1. amorphous La0.7Zn0.3O1.35 on 4H-SiC: r2SCAN (remark: a learned potential made the glass) density of the dielectric 5.964 g/cm3, relative permittivity of the insulating film at optical frequencies 4.130
2. amorphous Sc2Ti2O7 on monolayer MoS2: r2SCAN (remark: a learned potential made the glass; this method failed its lab check) density of the dielectric 3.441 g/cm3, relative permittivity of the insulating film at optical frequencies 4.305